First-principles data

4H-SiC, Ti at the C position, 4H polytype, C(h) site, +1 charge state, 1 unpaired electron, off-site Ti akin to an interstitial adjacent to a vacancy by PBEsol (remark: from a small supercell, whose images affect the defect strongly) → Ti–C distance (3rd to 4th nearest C among the neighbors of Ti and of its initial site) 2.42 Å, Ti–C stretching force constant for the 3rd to 4th nearest C among the neighbors of Ti and of its initial site 2.0 eV/Å², titanium–silicon separation for the 4th to 5th nearest Si atoms in the combined coordination environment of Ti and its original site 2.45 Å, stretching constant k(Ti–Si) for the 4th–5th nearest Si among atoms neighboring Ti or its starting site 7.2 eV/Å², Ti–Si distance (6th nearest Si among the neighbors of Ti and of its original site) 3.14 Å, Ti–Si stretching force constant for the 6th nearest Si among the neighbors of Ti and of its initial site -1.3 eV/Å²